Computed values

* Rh(111) (clean surface), C atom (bonded to H and 2 C, and to Rh of the surface; one of 4 alike) of intact adsorbed benzotriazole, coverage 1.01 per nm²: PBEsol ΔSCF on r2SCAN+rVV10 geometries (remark: not checked against measurements) core-level C 1s binding-energy shift (relative to C bonded to H and 2 C in gaseous benzotriazole, a mean over 4 such atoms, after adding the adsorbate-free surface's work function) -0.94 eV
* amorphous indium-gallium oxide (1:2 In:Ga), In atom (bonded to 5 O; 2.87 Å from the defect) at interstitial H (charge +1; as a hydroxyl; nearest metals Ga at 2.5 Å, In at 2.9 Å, In at 2.9 Å, Ga at 3.0 Å and Ga at 3.2 Å): DFT-r2SCAN (remark: such values missed their lab check, which had only other elements; a learned potential made the glass; the structure isn't a minimum in HSE06) quadrupole coupling C_Q of ¹¹⁵In -219 MHz, field-gradient asymmetry η 0.76
* MoP (molybdenum monophosphide) (P-6m2), freestanding NW (wire axis ∥ [0001], D = 1.18 nm), 24 atoms per repeat, as Mo12P12: PBEsol + non-self-consistent spin-orbit coupling on rescaled r2SCAN geometries (remark: functionals differ widely on its moments) density of states at the Fermi level 0.781 states/(eV atom)
* zinc-blende InP (F-43m), Cd on In's site next to P on In's site, in its lowest form at each charge: DFT-HSE06 lowest principal value of the elastic dipole (positive if it expands the crystal) (charge +1, Fermi level at the valence band top) -7.2 eV, middle principal value of the elastic dipole (positive if it expands the crystal) (charge +1, Fermi level at the valence band top) -6.8 eV, highest principal value of the elastic dipole (positive if it expands the crystal) (charge +1, Fermi level at the valence band top) -6.2 eV
* In on Al's site near the interface of amorphous Al2O3 on amorphous InGa3Zn2O8, 0.0 Å into the amorphous InGa3Zn2O8 from interface 2, at a site bonded to 4 O: TASK (remark: one site in one model; shallow levels aren't counted) stable charge with the Fermi level at the VBM of amorphous InGa3Zn2O8 1 e, stable charge with the Fermi level at the CBM of amorphous InGa3Zn2O8 0.00 e
* a Ge dangling bond (backed by two Ge and one Si) near the interface of SiO2 on relaxed Si0.25Ge0.75(001), 0.5 Å into the Si0.25Ge0.75 from interface 2, total charge 0, reaction: Ge• + HF → Ge-F + H: LC-ωPBE (remark: one path at one site in one model; not checked against measurements) energy of the initial state relative to the neutral dangling bond alone and HF in the gas -0.13 eV, energy of the final state relative to the neutral dangling bond alone and HF in the gas 1.18 eV, reaction energy from separated reactants to separated products 1.13 eV
* a single Nb adatom on Pt(111): r2SCAN+rVV10 (remark: the program warned about an electronic state) distance to the nearest Pt atom (at the easiest hop's saddle) 2.33 Å, height above the clean surface's outermost atom (at the easiest hop's saddle) 1.65 Å, Bader charge (at the easiest hop's saddle) 1.40 e, magnitude of its Hirshfeld spin moment (at the easiest hop's saddle) 0.00 μB
* amorphous indium-gallium oxide (2:1 In:Ga), O atom (bonded to 2 In and 1 Ga; 3.02 Å from the defect) at an O vacancy (charge 0; the missing O was bonded to 2 In and 2 Ga; nearest metals In at 1.7 Å, Ga at 1.7 Å, In at 2.1 Å, Ga at 2.9 Å and Ga at 3.6 Å): HSE06 on r2SCAN geometries (remark: such values missed their lab check; a learned potential made the glass; includes a lasting rearrangement of the glass) quadrupole coupling C_Q of ¹⁷O -4.00 MHz